Relaxed structures from a DFT study of a Si vacancy near the interface of Si3N4 on Si(111)

They can include metastable forms and reference structures, such as a clean host or a free molecule. Learned potentials proposed many of the starting structures, and made any amorphous part.

A periodic cell (H25N83Si171, charge -1, net moment 1 μB), relaxed in r2SCAN:
279
Lattice="11.5491 0 0 0 13.3358 0 -0.9832 0.6514 26.3475" pbc="T T T"
Si 1.609 3.395 0.492
Si 7.426 6.517 0.458
Si 11.144 6.688 0.473
Si 3.617 6.928 0.567
Si 11.224 0.315 0.734
Si 5.273 3.604 0.713
Si 1.788 10.184 0.675
Si 5.687 10.208 0.719
Si 3.492 0.192 0.774
Si 9.322 10.238 0.936
Si 9.346 3.388 0.995
Si 7.492 0.186 1.147
Si 1.645 5.696 1.178
Si 11.319 8.999 1.295
Si 7.474 8.856 1.398
Si 5.442 5.767 1.533
Si 3.687 9.099 1.468
Si 1.574 12.401 1.501
Si 5.466 12.407 1.548
Si 3.477 2.389 1.576
Si 7.26 2.48 1.608
Si 9.322 5.67 1.593
Si 11.323 2.416 1.724
Si 9.433 12.423 1.813
Si 1.672 5.697 3.664
Si 11.323 9.021 3.745
Si 7.447 8.988 3.804
Si 3.636 9.058 3.83
Si 3.543 2.395 3.921
Si 7.378 2.428 3.948
Si 9.355 5.719 3.937
Si 5.508 5.75 3.896
Si 1.623 12.404 3.878
Si 5.481 12.413 3.889
Si 11.294 2.392 4.035
Si 9.417 12.402 4.094
Si 3.559 4.625 4.644
Si 1.693 7.906 4.552
Si 9.393 7.956 4.641
Si 3.566 11.278 4.622
Si 7.414 11.251 4.613
Si 5.471 1.29 4.705
Si 7.416 4.636 4.718
Si 11.325 4.643 4.663
Si 5.523 7.956 4.69
Si 11.323 11.221 4.704
Si 1.656 1.266 4.762
Si 9.318 1.316 4.771
Si 5.501 1.287 7.048
Si 3.594 4.584 7.035
Si 11.284 4.608 7.027
Si 1.693 7.907 6.953
Si 5.517 7.951 7.045
Si 9.374 7.95 7.011
Si -0.25 11.283 7.046
Si 3.58 11.282 6.969
Si 7.4 11.3 6.988
Si 1.655 1.276 7.111
Si 9.301 1.312 7.122
Si 7.445 4.607 7.057
Si 1.677 10.149 7.728
Si 9.333 10.192 7.736
Si -0.237 6.826 7.776
Si 3.607 6.793 7.814
Si 7.437 6.83 7.807
Si 5.49 10.185 7.803
Si 3.594 13.479 7.809
Si 11.248 0.194 7.859
Si 1.647 3.516 7.874
Si 5.537 3.496 7.876
Si 9.361 3.526 7.911
Si 7.374 13.499 7.911
Si -0.227 6.847 10.129
Si 1.681 10.188 10.055
Si 9.315 10.26 10.067
Si 3.587 13.472 10.147
Si 5.824 3.288 10.228
Si 3.67 6.714 10.186
Si 7.446 6.816 10.16
Si 5.473 10.177 10.168
Si -0.338 13.584 10.237
Si 7.25 0.412 10.286
Si 9.089 3.446 10.259
Si 1.628 3.483 10.261
Si -0.276 9.115 10.704
Si 3.69 2.384 10.786
Si 9.391 5.691 10.833
Si 3.551 8.978 10.813
Si 7.435 9.065 10.827
Si 1.634 12.421 10.865
Si 9.212 12.495 10.872
Si 1.692 5.733 10.997
Si 11.132 2.511 11.056
Si 5.622 5.576 11.053
Si 5.461 12.366 11.06
Si -0.291 9.082 12.993
Si 3.605 2.326 13.095
Si 3.47 9.02 13.125
Si 7.401 9.066 13.149
Si 9.366 5.772 13.168
Si 9.316 12.387 13.207
Si 1.646 12.455 13.205
Si 1.781 5.782 13.393
Si -0.359 2.573 13.505
Si 5.603 5.711 13.506
Si 5.375 12.256 13.497
Si 9.361 8.019 13.87
Si -0.234 11.265 13.88
Si 1.624 1.386 13.991
Si 5.435 8.07 13.975
Si 7.426 11.227 14.03
Si 3.667 4.451 14.066
Si 1.526 8.046 14.057
Si 3.367 11.101 14.139
Si -0.247 5.017 14.2
Si 5.235 1.095 14.37
Si 9.531 1.062 14.415
Si 7.632 4.699 14.403
Si 7.386 2.249 14.688
H 7.581 11.033 15.514
N 9.689 8.21 15.595
N 5.382 8.664 15.611
N 0.161 11.19 15.626
N 1.858 1.535 15.725
N 3.625 3.837 15.689
N -0.511 5.87 15.843
N 1.057 8.415 15.801
N 3.011 10.45 15.805
N 9.957 13.549 15.911
H 9.378 9.108 15.957
N 4.639 1.082 16.12
H 5.881 2.9 16.118
N 8.085 4.987 16.115
H 6.135 8.315 16.201
H 1.483 0.806 16.334
Si 3.286 2.226 16.32
Si -0.408 7.616 16.305
Si 1.351 10.087 16.311
N 6.767 2.522 16.492
H -0.425 3.091 16.507
Si 4.322 9.576 16.599
Si 9.741 5.051 16.655
Si -0.517 12.356 16.679
N 10.201 3.384 16.812
N 7.091 13.092 17.236
Si 8.848 13.306 17.204
Si 5.876 1.131 17.343
Si 7.087 4.143 17.303
Si 4 4.42 17.282
H 3.226 7.663 17.496
H 8.204 7.789 17.545
N 5.588 4.742 17.572
N 5.251 10.59 17.638
H 3.527 12.442 17.57
H 1.938 5.424 17.676
N 9.725 11.886 17.702
N 0.696 13.041 17.743
N 3.677 8.527 17.786
N 3.252 2.889 17.894
N 2.884 5.535 18.026
N 1.013 10.394 18.023
Si 6.636 11.534 17.993
N 10.856 8.152 18.055
H 0.369 0.56 18.185
N 9.637 5.779 18.22
Si 9.642 2.733 18.274
N 9.343 1.069 18.407
Si 9.306 7.412 18.422
N 7.863 10.377 18.521
N 3.246 12.158 18.506
N 8.116 3.573 18.61
Si 1.588 11.919 18.716
H 10.31 5.43 18.895
N 5.142 1.454 19.002
Si 0.103 9.336 19.041
H 0.181 3.473 19.139
Si 4.488 11.16 19.151
Si 9.262 11.202 19.162
Si 4.45 8.379 19.29
N -0.612 2.91 19.418
N 6.143 8.115 19.361
N 5.91 12.1 19.433
H 7.319 1.058 19.536
Si 3.755 2.571 19.454
Si 3.063 5.583 19.735
Si 7.352 9.264 19.666
Si 8.68 0.671 19.935
H 1.727 1.527 19.94
N 8.491 7.787 20
N 10.36 10.148 20.02
N 3.713 7.123 20.132
Si 7.782 4.169 20.168
Si 5.6 13.597 20.158
N 4.053 4.168 20.271
N 6.612 5.418 20.285
N 4.16 9.823 20.25
N 8.611 12.335 20.315
N 1.2 9.005 20.359
N 1.525 11.965 20.447
N 2.453 1.978 20.492
N 1.519 6.116 20.529
Si 6.843 7.019 20.468
Si 2.213 7.689 20.829
H 9.087 7.897 20.829
N 9.272 4.519 20.925
Si 10.377 3.165 21.003
N 9.163 1.825 21.134
N 6.761 3.237 21.226
Si 5.5 4.423 21.222
N 7.213 9.946 21.206
N 4.392 12.946 21.248
Si 1.378 10.489 21.38
N 6.578 0.659 21.56
Si 2.792 12.504 21.62
Si 7.76 11.552 21.721
N 0.339 3.916 21.774
Si 10.232 10.1 21.797
Si 0.666 5.577 21.903
Si 7.61 1.968 21.972
Si 3.792 9.648 22.025
N 6.54 7.361 22.137
Si 2.081 1.957 22.208
N 2.764 10.931 22.337
N 2.755 8.256 22.369
Si 9.422 5.04 22.516
N -0.84 6.206 22.518
Si 6.621 8.982 22.544
N 0.168 10.441 22.526
N 9.139 11.171 22.604
Si 5.501 13.139 22.565
N 9.621 8.7 22.758
N 2.438 13.673 22.76
N 5.183 5.001 22.862
N 6.548 11.898 23.007
H 2.616 5.486 23.091
N 5.099 9.557 23.059
N 0.603 1.916 23.18
N 3.338 2.696 23.237
N 8.055 5.51 23.317
N 1.697 5.89 23.275
N 9.951 3.607 23.381
Si 6.459 6.12 23.391
Si 0.102 3.521 23.482
N 7.821 1.902 23.662
Si 10.493 7.476 23.654
Si 1.993 7.548 23.773
Si 8.922 9.927 23.8
Si 3.304 1.076 24.028
Si 4.392 3.859 23.999
N 4.97 13.913 24
N 0.441 8.208 24.121
N 7.303 9.539 24.077
Si 5.958 10.66 24.075
Si 0.214 9.947 24.188
Si 6.364 1.531 24.558
Si 9.13 2.672 24.584
Si 0.588 1.709 24.896
N 5.613 2.994 24.851
N 10.193 10.165 24.905
Si 8.355 5.709 25.006
H 3.929 7.961 24.97
H 2.067 11.159 25
N 6.73 6.457 25.146
N 9.686 6.88 25.124
N 0.633 3.491 25.151
H 6.288 3.667 25.213
N 2.977 7.667 25.167
H 4.961 12.258 25.226
N 10.353 1.469 25.343
H 3.328 5.541 25.323
N 1.151 10.83 25.28
H 10.151 11.075 25.346
N 2.167 0.996 25.376
N 3.867 4.685 25.39
N 5.061 11.253 25.373
N 8.548 4.039 25.586
H 7.684 13.336 25.601
H 8.158 11.273 25.84
N 7.072 0.765 25.857

A periodic cell (H25N83Si171), relaxed in r2SCAN:
279
Lattice="11.5491 0 0 0 13.3358 0 -0.9832 0.6514 26.3475" pbc="T T T"
Si 1.606 3.397 0.485
Si 7.428 6.516 0.457
Si 11.144 6.689 0.472
Si 3.617 6.929 0.563
Si 11.22 0.316 0.729
Si 5.271 3.606 0.706
Si 1.787 10.185 0.67
Si 5.684 10.209 0.713
Si 3.487 0.192 0.769
Si 9.321 10.24 0.932
Si 9.344 3.39 0.991
Si 7.488 0.186 1.143
Si 1.648 5.695 1.178
Si 11.318 9.002 1.284
Si 7.473 8.859 1.393
Si 5.441 5.768 1.527
Si 3.685 9.1 1.463
Si 1.569 12.402 1.496
Si 5.461 12.407 1.536
Si 3.473 2.391 1.564
Si 7.258 2.481 1.597
Si 9.324 5.672 1.592
Si 11.321 2.417 1.717
Si 9.43 12.425 1.807
Si 1.681 5.695 3.668
Si 11.325 9.021 3.739
Si 7.446 8.987 3.798
Si 3.635 9.057 3.824
Si 3.535 2.395 3.904
Si 7.376 2.428 3.934
Si 9.358 5.725 3.933
Si 5.51 5.752 3.889
Si 1.618 12.405 3.871
Si 5.473 12.407 3.873
Si 11.291 2.395 4.027
Si 9.416 12.402 4.088
Si 1.696 7.905 4.548
Si 3.572 4.616 4.649
Si 9.394 7.962 4.638
Si 3.56 11.277 4.613
Si 7.409 11.255 4.6
Si 5.462 1.287 4.667
Si 7.418 4.637 4.701
Si 11.328 4.646 4.654
Si 5.522 7.956 4.685
Si 11.32 11.219 4.699
Si 1.65 1.267 4.752
Si 9.314 1.317 4.757
Si 1.701 7.904 6.947
Si 5.48 1.275 6.998
Si -0.249 4.622 7.016
Si 3.609 4.574 7.049
Si 7.459 4.612 7.036
Si 5.519 7.948 7.039
Si 9.374 7.956 7.009
Si -0.252 11.281 7.041
Si 3.573 11.279 6.958
Si 7.391 11.287 6.974
Si 1.646 1.278 7.1
Si 9.301 1.317 7.106
Si 1.675 10.144 7.725
Si 9.327 10.2 7.737
Si 11.241 0.194 7.849
Si -0.233 6.838 7.772
Si 3.616 6.785 7.815
Si 7.44 6.831 7.802
Si 5.481 10.183 7.796
Si 3.58 13.475 7.798
Si 1.653 3.517 7.871
Si 5.576 3.463 7.856
Si 9.376 3.536 7.882
Si 7.355 13.506 7.854
Si -0.221 6.887 10.122
Si 1.682 10.166 10.05
Si 9.265 10.314 10.065
Si 3.532 13.464 10.135
Si -0.358 0.257 10.224
Si 7.117 0.435 10.218
Si 5.901 3.149 10.204
Si 9.117 3.495 10.227
Si 3.707 6.667 10.183
Si 7.455 6.812 10.154
Si 5.467 10.176 10.159
Si 1.634 3.516 10.253
Si -0.304 9.161 10.711
Si 3.702 2.362 10.798
Si 9.414 5.724 10.841
Si 3.566 8.95 10.82
Si 7.422 9.068 10.836
Si 1.602 12.4 10.87
Si 9.161 12.586 10.885
Si 1.699 5.761 11.007
Si -0.413 2.505 11.069
Si 5.689 5.498 11.069
Si 5.392 12.365 11.074
Si -0.298 9.093 12.999
Si 3.603 2.327 13.105
Si 3.468 9.019 13.13
Si 9.367 5.778 13.176
Si 7.396 9.07 13.157
Si 9.298 12.413 13.217
Si 1.637 12.457 13.208
Si 1.783 5.791 13.401
Si -0.362 2.583 13.519
Si 5.614 5.701 13.515
Si 5.361 12.262 13.51
Si 9.357 8.025 13.876
Si -0.244 11.275 13.884
Si 1.619 1.388 13.997
Si 5.433 8.071 13.98
Si 7.416 11.235 14.029
Si 3.667 4.454 14.07
Si 1.521 8.054 14.062
Si 3.356 11.101 14.143
Si -0.245 5.028 14.209
Si 5.231 1.099 14.384
Si 9.526 1.077 14.435
Si 7.637 4.702 14.416
Si 7.381 2.256 14.704
H 7.573 11.045 15.511
N 9.685 8.212 15.597
N 5.376 8.658 15.615
N 0.154 11.199 15.626
N 1.857 1.534 15.727
N 3.621 3.838 15.689
N -0.511 5.872 15.846
N 1.049 8.423 15.799
N 3.006 10.451 15.803
N 9.952 13.553 15.916
H 9.363 9.101 15.97
N 4.637 1.086 16.124
H 5.876 2.907 16.131
N 8.09 4.989 16.122
H 6.122 8.303 16.209
H 1.479 0.808 16.34
Si 3.282 2.229 16.326
Si -0.412 7.621 16.313
Si 1.343 10.093 16.314
N 6.763 2.526 16.497
H -0.413 3.098 16.531
Si 4.317 9.576 16.604
Si 9.746 5.05 16.666
Si -0.52 12.361 16.688
N 10.204 3.382 16.813
N 7.086 13.094 17.236
Si 8.842 13.308 17.211
Si 7.087 4.148 17.31
Si 3.997 4.425 17.284
Si 5.873 1.132 17.352
H 3.222 7.663 17.5
H 8.206 7.779 17.547
N 5.587 4.75 17.563
N 5.246 10.593 17.637
H 3.524 12.444 17.57
H 1.934 5.422 17.679
N 9.721 11.887 17.704
N 0.693 13.049 17.746
N 3.67 8.53 17.788
N 3.251 2.893 17.895
N 2.88 5.54 18.026
N 1.005 10.401 18.021
Si 6.632 11.534 17.996
N 10.853 8.155 18.055
H 0.364 0.566 18.19
N 9.646 5.779 18.227
Si 9.64 2.735 18.279
N 9.339 1.071 18.411
Si 9.306 7.411 18.43
N 7.859 10.379 18.52
N 3.242 12.161 18.505
N 8.114 3.577 18.612
Si 1.585 11.924 18.719
H 10.312 5.427 18.907
N 5.138 1.457 19.003
Si 0.1 9.34 19.043
H 0.183 3.467 19.144
Si 4.483 11.163 19.154
Si 9.258 11.203 19.165
Si 4.447 8.382 19.293
N -0.615 2.911 19.421
N 6.14 8.117 19.36
N 5.905 12.103 19.433
H 7.314 1.058 19.537
Si 3.751 2.575 19.458
Si 3.059 5.587 19.737
Si 7.348 9.266 19.668
Si 8.675 0.673 19.94
H 1.736 1.507 19.943
N 8.487 7.788 20.002
N 10.355 10.149 20.021
N 3.71 7.125 20.134
Si 7.779 4.172 20.171
Si 5.596 13.6 20.16
N 4.05 4.171 20.27
N 6.608 5.42 20.282
N 4.157 9.826 20.251
N 8.606 12.336 20.317
N 1.198 9.009 20.357
N 1.521 11.968 20.448
N 2.45 1.981 20.491
N 1.515 6.119 20.528
Si 6.838 7.02 20.468
Si 2.209 7.692 20.829
H 9.081 7.899 20.833
N 9.27 4.521 20.924
Si 10.374 3.166 21.007
N 9.158 1.827 21.136
N 6.757 3.24 21.226
Si 5.497 4.426 21.222
N 7.211 9.948 21.207
N 4.389 12.945 21.248
Si 1.375 10.491 21.382
N 6.572 0.662 21.562
Si 2.788 12.506 21.622
Si 7.758 11.553 21.724
N 0.339 3.919 21.774
Si 10.228 10.1 21.798
Si 0.664 5.579 21.903
Si 7.605 1.97 21.973
Si 3.789 9.65 22.027
N 6.536 7.362 22.137
Si 2.076 1.961 22.207
N 2.761 10.933 22.339
N 2.75 8.258 22.369
Si 9.42 5.044 22.515
N 10.707 6.209 22.517
Si 6.618 8.983 22.544
N 0.165 10.442 22.527
N 9.136 11.172 22.607
Si 5.497 13.14 22.566
N 9.618 8.701 22.761
N 2.434 13.676 22.759
N 5.18 5.003 22.862
N 6.546 11.901 23.008
H 2.613 5.487 23.092
N 5.096 9.558 23.059
N 0.598 1.918 23.178
N 3.333 2.699 23.237
N 8.053 5.514 23.317
N 1.695 5.891 23.276
N 9.948 3.609 23.378
Si 6.456 6.123 23.39
Si 0.099 3.525 23.48
N 7.815 1.906 23.662
Si 10.492 7.478 23.654
Si 1.99 7.55 23.772
Si 8.919 9.927 23.802
Si 3.3 1.079 24.026
Si 4.388 3.861 23.997
N 4.965 13.914 24.001
N 0.439 8.21 24.126
N 7.3 9.539 24.079
Si 5.956 10.661 24.073
Si 0.212 9.949 24.188
Si 6.359 1.533 24.557
Si 9.127 2.675 24.581
Si 0.583 1.71 24.892
N 5.608 2.996 24.853
N 10.19 10.169 24.908
Si 8.355 5.712 25.003
H 3.927 7.964 24.967
H 2.062 11.169 24.994
N 0.629 3.493 25.149
N 6.73 6.46 25.148
N 9.687 6.881 25.127
H 6.286 3.67 25.206
N 2.976 7.668 25.166
H 4.955 12.259 25.222
N 10.348 1.471 25.342
H 3.329 5.548 25.32
N 1.15 10.833 25.278
H 10.149 11.087 25.333
N 2.161 0.997 25.374
N 3.864 4.69 25.387
N 5.058 11.254 25.371
N 8.547 4.043 25.585
H 7.675 13.331 25.596
H 8.153 11.276 25.838
N 7.069 0.764 25.855

A periodic cell (H25N83Si171, charge -2), relaxed in r2SCAN:
279
Lattice="11.5491 0 0 0 13.3358 0 -0.9832 0.6514 26.3475" pbc="T T T"
Si 1.605 3.397 0.496
Si 7.419 6.523 0.457
Si 11.139 6.691 0.473
Si 3.611 6.928 0.57
Si 11.221 0.316 0.738
Si 5.269 3.607 0.718
Si 1.784 10.185 0.681
Si 5.685 10.21 0.724
Si 3.491 0.194 0.778
Si 9.319 10.24 0.942
Si 9.342 3.391 0.996
Si 7.488 0.19 1.152
Si 1.636 5.699 1.178
Si 11.315 8.999 1.308
Si 7.471 8.858 1.405
Si 5.437 5.771 1.537
Si 3.684 9.101 1.473
Si 1.573 12.404 1.506
Si 3.474 2.39 1.584
Si 7.257 2.483 1.616
Si 9.315 5.674 1.592
Si 5.464 12.41 1.558
Si 11.319 2.417 1.729
Si 9.43 12.426 1.818
Si 1.663 5.7 3.661
Si 7.441 8.993 3.81
Si 11.318 9.023 3.753
Si 3.632 9.062 3.836
Si 3.545 2.4 3.932
Si 9.35 5.719 3.939
Si 5.5 5.753 3.899
Si 1.622 12.408 3.883
Si 5.48 12.42 3.903
Si 7.373 2.432 3.958
Si 11.292 2.393 4.042
Si 9.414 12.407 4.1
Si 3.547 4.635 4.644
Si 1.688 7.907 4.556
Si 9.389 7.956 4.642
Si 3.565 11.281 4.629
Si 7.413 11.255 4.628
Si 5.472 1.296 4.732
Si 7.409 4.641 4.725
Si 11.319 4.643 4.672
Si 5.519 7.958 4.695
Si 11.321 11.226 4.708
Si 1.656 1.268 4.769
Si 9.315 1.32 4.779
Si 3.593 4.588 7.029
Si 11.276 4.597 7.041
Si 1.688 7.907 6.959
Si 9.37 7.949 7.012
Si 5.514 7.957 7.05
Si -0.249 11.289 7.05
Si 3.581 11.285 6.977
Si 7.406 11.318 7.004
Si 1.66 1.278 7.119
Si 5.51 1.302 7.082
Si 9.297 1.313 7.132
Si 7.427 4.608 7.065
Si 1.676 10.152 7.73
Si 9.336 10.189 7.737
Si -0.243 6.82 7.779
Si 3.601 6.796 7.816
Si 7.433 6.832 7.809
Si 5.495 10.191 7.807
Si 3.602 13.483 7.819
Si 11.25 0.199 7.867
Si 1.649 3.518 7.884
Si 5.516 3.519 7.907
Si 9.342 3.526 7.923
Si 7.382 13.506 7.955
Si -0.231 6.811 10.134
Si 1.676 10.207 10.057
Si 9.348 10.226 10.068
Si 5.887 3.336 10.249
Si 3.649 6.74 10.192
Si 7.434 6.823 10.162
Si 5.475 10.18 10.174
Si 3.621 13.485 10.156
Si -0.331 13.587 10.248
Si 7.331 0.411 10.342
Si 1.641 3.446 10.274
Si 9.041 3.42 10.275
Si -0.258 9.08 10.697
Si 3.731 2.409 10.764
Si 9.367 5.672 10.825
Si 3.537 8.996 10.807
Si 7.443 9.068 10.82
Si 1.65 12.441 10.858
Si 9.244 12.438 10.864
Si 11.122 2.527 11.046
Si 5.585 5.611 11.034
Si 1.689 5.705 10.988
Si 5.503 12.37 11.048
Si -0.286 9.074 12.987
Si 3.613 2.326 13.075
Si 3.47 9.022 13.119
Si 7.403 9.064 13.143
Si 9.365 5.769 13.161
Si 9.327 12.371 13.2
Si 1.65 12.455 13.199
Si 1.78 5.774 13.386
Si -0.36 2.567 13.491
Si 5.597 5.717 13.491
Si 5.383 12.255 13.487
Si 9.363 8.015 13.864
Si -0.227 11.261 13.874
Si 1.63 1.389 13.977
Si 5.436 8.069 13.968
Si 7.432 11.224 14.029
Si 3.67 4.448 14.057
Si 1.53 8.039 14.051
Si 3.373 11.103 14.134
Si -0.248 5.008 14.191
Si 5.238 1.094 14.358
Si 9.535 1.053 14.401
Si 7.627 4.698 14.39
Si 7.392 2.241 14.673
H 7.583 11.028 15.516
N 9.69 8.21 15.593
N 5.384 8.668 15.606
N 0.164 11.183 15.625
N 1.861 1.538 15.716
N 3.63 3.837 15.686
N -0.512 5.869 15.84
N 1.061 8.41 15.803
N 3.013 10.451 15.806
H 9.387 9.113 15.948
N 9.959 13.546 15.906
N 4.641 1.079 16.116
H 5.886 2.895 16.104
N 8.081 4.985 16.109
H 6.141 8.323 16.192
H 1.488 0.804 16.319
Si 3.289 2.225 16.31
Si -0.406 7.613 16.298
Si 1.354 10.082 16.306
N 6.769 2.52 16.488
H -0.435 3.085 16.49
Si 9.738 5.051 16.646
Si 4.323 9.576 16.593
Si -0.515 12.352 16.67
N 10.201 3.386 16.812
N 7.093 13.092 17.236
Si 8.85 13.306 17.197
Si 5.877 1.132 17.334
Si 7.086 4.139 17.296
Si 4.002 4.417 17.276
H 3.228 7.663 17.491
H 8.201 7.793 17.543
N 5.589 4.739 17.578
N 5.252 10.588 17.639
H 3.528 12.442 17.57
H 1.939 5.423 17.671
N 9.728 11.886 17.701
N 0.697 13.037 17.738
N 3.68 8.526 17.783
N 3.252 2.886 17.889
N 2.884 5.532 18.025
N 1.017 10.39 18.023
Si 6.638 11.534 17.99
N 10.855 8.151 18.054
H 0.375 0.56 18.174
N 9.63 5.779 18.214
Si 9.642 2.734 18.271
N 9.344 1.069 18.404
Si 9.306 7.413 18.415
N 7.863 10.378 18.521
N 3.248 12.158 18.506
N 8.115 3.572 18.608
Si 1.588 11.916 18.712
H 10.308 5.432 18.886
N 5.143 1.454 19
Si 0.103 9.335 19.038
H 0.182 3.467 19.137
Si 4.489 11.158 19.148
Si 9.263 11.203 19.159
Si 4.45 8.378 19.287
Si 3.756 2.57 19.448
N -0.614 2.911 19.418
N 6.143 8.115 19.361
N 5.911 12.099 19.432
H 7.318 1.058 19.534
Si 3.062 5.582 19.732
Si 7.352 9.264 19.664
Si 8.679 0.672 19.931
H 1.735 1.513 19.941
N 8.49 7.787 19.997
N 10.36 10.149 20.019
N 3.712 7.122 20.13
Si 7.78 4.168 20.165
N 4.16 9.822 20.249
Si 5.6 13.597 20.154
N 4.052 4.167 20.27
N 6.612 5.418 20.285
N 8.611 12.335 20.313
N 1.198 9.004 20.36
N 1.525 11.965 20.445
N 2.454 1.978 20.49
N 1.519 6.115 20.529
Si 6.844 7.019 20.467
Si 2.212 7.688 20.828
H 9.088 7.897 20.825
N 9.269 4.518 20.925
Si 10.376 3.165 21.003
N 9.162 1.823 21.133
N 6.76 3.236 21.224
Si 5.499 4.422 21.221
N 7.211 9.946 21.204
N 4.392 12.944 21.246
Si 1.376 10.488 21.379
N 6.576 0.658 21.558
Si 2.791 12.503 21.618
Si 7.758 11.552 21.718
N 0.339 3.916 21.775
Si 10.231 10.101 21.795
Si 0.665 5.576 21.903
Si 7.609 1.966 21.971
Si 3.792 9.647 22.024
N 6.539 7.362 22.136
Si 2.08 1.958 22.207
N 2.763 10.93 22.336
N 2.756 8.254 22.368
Si 9.42 5.039 22.517
N 10.707 6.206 22.517
Si 6.62 8.982 22.542
N 0.167 10.444 22.526
N 9.137 11.172 22.601
Si 5.5 13.139 22.564
N 9.62 8.701 22.754
N 2.438 13.672 22.758
N 5.18 5.001 22.86
N 6.546 11.898 23.005
H 2.615 5.485 23.092
N 5.097 9.559 23.058
N 0.602 1.915 23.18
N 3.336 2.697 23.235
N 8.053 5.509 23.318
N 1.697 5.89 23.274
N 9.95 3.605 23.38
Si 6.458 6.12 23.391
Si 0.101 3.52 23.483
N 7.82 1.899 23.661
Si 10.49 7.477 23.653
Si 1.993 7.549 23.773
Si 8.921 9.927 23.798
Si 3.302 1.076 24.029
Si 4.39 3.86 23.999
N 4.968 13.914 23.996
N 0.44 8.209 24.115
N 7.302 9.539 24.074
Si 5.957 10.661 24.076
Si 0.213 9.948 24.189
Si 6.363 1.53 24.558
Si 9.129 2.672 24.586
N 5.612 2.994 24.846
Si 0.586 1.708 24.899
N 10.19 10.161 24.901
Si 8.352 5.71 25.01
H 3.927 7.962 24.974
H 2.063 11.16 25.006
N 6.725 6.457 25.143
N 9.682 6.884 25.12
N 0.631 3.49 25.151
H 6.281 3.666 25.219
N 2.974 7.67 25.168
H 4.964 12.26 25.231
N 10.35 1.469 25.342
H 3.327 5.54 25.325
N 1.147 10.83 25.282
N 2.166 0.996 25.376
N 3.866 4.685 25.39
H 10.147 11.061 25.361
N 5.06 11.254 25.374
N 8.546 4.038 25.585
H 7.683 13.339 25.607
H 8.158 11.27 25.843
N 7.066 0.765 25.859
